We ran HSE06+D3(BJ) on tin ditelluride [R-3m] (in the unit cell of TiTe<sub>2</sub>) and found that its DOS near E<sub>F</sub> (about ±0.2 eV) is 0.497 states/eV per atom and its average band velocity magnitude at E<sub>F</sub> is 9.133 10⁵ m/s. When TaSe2 [P63/mmc] is calculated with rev-vdW-DF2, the DOS near E<sub>F</sub> (about ±0.2 eV) is 0.528 states/eV per atom. When GaZr<sub>5</sub> [P4/mmm] is calculated with HISS, the DOS near E<sub>F</sub> (about ±0.2 eV) is 0.887 states/eV per atom. When InAl3N3P [Amm2] is calculated with LDA, the DOS near E<sub>F</sub> (about ±0.2 eV) is 0.112 states/eV per atom. We ran GGA-PBEsol on TaH [Cccm] and found that its DOS near E<sub>F</sub> (about ±0.2 eV) is 0.237 states/eV per atom, its average band velocity magnitude at E<sub>F</sub> is 6.673 10⁵ m/s, its VRH shear modulus G is 76.59 GPa, its VRH-averaged elastic modulus E is 205.8 GPa, its polycrystalline Poisson's ratio ν (Hill average) is 0.344 and its v<sub>L</sub> (polycrystal) is 4.624 km s⁻¹. We ran HSE on fluorite-type cobalt disilicide (-2% uniaxial deformation along [111]) and found that its DOS near E<sub>F</sub> (about ±0.2 eV) is 0.260 states/eV per atom, its average band velocity magnitude at E<sub>F</sub> is 9.660 10⁵ m/s, its strain energy is 4.168 meV per atom and its longitudinal stress in uniaxial tension (+) or compression (−) is -5.518 GPa. We ran AM05 on γ-molybdenum monocarbide and found that its DOS near E<sub>F</sub> (about ±0.2 eV) is 0.207 states/eV per atom and its average band velocity magnitude at E<sub>F</sub> is 5.838 10⁵ m/s. When Cr2FeAl [Pmmm] (-2.4% biaxial strain in the (001) plane) is calculated with GGA-PBEsol, the DOS near E<sub>F</sub> (about ±0.2 eV) is 0.984 states/eV per atom, the average band velocity magnitude at E<sub>F</sub> is 2.551 10⁵ m/s, the max. atomic spin moment m<sub>s</sub> is 0.000 μB, the strain energy is 14.84 meV per atom and the mean in-plane stress σ<sub>∥</sub> (positive = tensile) is -8.147 GPa. When Nb2CrZn [P4/mmm] (on the lattice of Nb2MoZn) is calculated with GGA-PBEsol, the DOS near E<sub>F</sub> (about ±0.2 eV) is 0.629 states/eV per atom and the average band velocity magnitude at E<sub>F</sub> is 2.881 10⁵ m/s. We ran r2SCAN+D3(BJ)-ATM on Al<sub>3</sub>Cu<sub>3</sub>NbTa [P4mm] (+3% (001) biaxial strain) and found that its DOS near E<sub>F</sub> (about ±0.2 eV) is 0.523 states/eV per atom, its strain energy is 16.18 meV per atom and its mean in-plane stress σ<sub>∥</sub> (positive = tensile) is 5.617 GPa. We ran AM05 on TaNb4VC3 [P3m1] (remark: doubtful: the k-mesh, or the interpolation on it, may be too coarse) and found that its DOS near E<sub>F</sub> (about ±0.2 eV) is 0.432 states/eV per atom. We ran mBEEF on GaZnScSi [Pmmm] (in the unit cell of ScZnGaAl) and found that its DOS near E<sub>F</sub> (about ±0.2 eV) is 0.434 states/eV per atom.